{"compound": "Ge7SSe3Te3", "space_group": "No. 8", "method": "DFT (PBEsol)", "remark": "doubtful: the gap is so narrow that the bands may be crossed or inverted", "calculated band gap [eV]": 0.14}
{"compound": "SrCaTiSnO6", "space_group": "No. 25", "method": "DFT (LDA)", "calculated smallest direct gap [eV]": 3.531}
{"compound": "Mo3VS8", "space_group": "No. 25", "method": "PBE+D3(BJ)", "density [g/cm³]": 4.850, "mean distance to the nearest neighbour [Å]": 2.374, "lattice constant a [Å]": 3.148, "lattice constant b [Å]": 11.86, "lattice constant c [Å]": 5.458, "mean distance from the Mo site to its 6 nearest neighbours [Å]": 2.394}
{"compound": "aluminium phosphide", "space_group": "No. 205", "method": "r²SCAN+D3(BJ)", "calculated band gap [eV]": 1.55, "lab value": "AlP (F-43m): band gap = 2.52 eV (0 K, indirect)"}